DFT results

r²SCAN+rVV10 predicts that the band of the rock of CH3 bonded to N (mixed with the rock of CH3 bonded to C; the lower in wavenumber of 2 such; 5 modes per cell) at the reacting site after the step N-H* + Hf(NEtMe)4 → N-Hf(NEtMe)3* + HNEtMe on α-cristobalite SiO2(101) with 4.9 NH2 per nm² (1.6 nm² cell) (remark: such values missed their lab check in r2SCAN+rVV10; one of several forms of this termination; the product may have lower forms) has a harmonic wavenumber of the band's lowest mode of 1097 cm-1, a harmonic wavenumber of the band's highest mode of 1130 cm-1, a harmonic wavenumber (as seen by a field normal to the surface) of 1103 cm-1 and a harmonic wavenumber (as seen by a field parallel to the surface) of 1108 cm-1. r²SCAN+rVV10 gives the band of the rock of CH3 bonded to N (the 2nd highest in wavenumber of 3 such; 3 modes per cell) at the reacting site after the step O-H* + Hf(NMe2)4 → O-Hf(NMe2)3* + HNMe2 on dimerized Ge(100)-(2×1) slab with one Ge–OH and one Ge–H bond per dimer (all Ge–OH on the same side of the row) (1.3 nm² per periodic cell) (remark: the product may have lower forms) a harmonic wavenumber of the band's lowest mode of 1151 cm-1 and a harmonic wavenumber of the band's highest mode of 1162 cm-1. r²SCAN+rVV10 predicts that the band of the twist of SiH2 bonded to two Si (2 modes per cell) at the reacting site before the step H* + H* → H2(g) (with both atoms from the first of two neighbouring top atoms that aren't dimerised (SiH-H and SiH-H); each site atom also has an outer H) on hydrogen-covered 2×1 silicon (001) surface (2.4 nm² per periodic cell) has a harmonic wavenumber of the band's lowest mode of 602 cm-1 and a harmonic wavenumber of the band's highest mode of 606 cm-1. r²SCAN+rVV10 gives the band of the O-H stretch of weakly hydrogen-bonded OH bonded to two Al (2 modes per cell) at the reacting site after the step O-H* + SiMe3(NMe2) → O-SiMe3* + HNMe2 on hydroxyl-terminated α-Al2O3(0001) (15.3 μ-OH/nm²) (1.4 nm² per periodic cell) (remark: such values missed their lab check in r2SCAN+rVV10; the product may have lower forms) a harmonic wavenumber of the band's lowest mode of 3852 cm-1, a harmonic wavenumber of the band's highest mode of 3877 cm-1, a harmonic wavenumber (as seen by a field normal to the surface) of 3866 cm-1 and a harmonic wavenumber (as seen by a field parallel to the surface) of 3858 cm-1. r²SCAN+rVV10 gives the band of the antisymmetric deformation of CH3 bonded to O (mixed with the antisymmetric deformation of CH3 bonded to C; 2 modes per cell) at the reacting site after the step N-H* + Hf(MeCp)2Me(OMe) → N-Hf(MeCp)2(OMe)* + CH4 on (0001) face of beta-Si3N4 carrying 6.0 NH2 sites and 6.0 NH sites per nm² (1.5 nm² per periodic cell) (remark: such values missed their lab check in r2SCAN+rVV10; the product may have lower forms) a harmonic wavenumber of the band's lowest mode of 1473 cm-1 and a harmonic wavenumber of the band's highest mode of 1488 cm-1.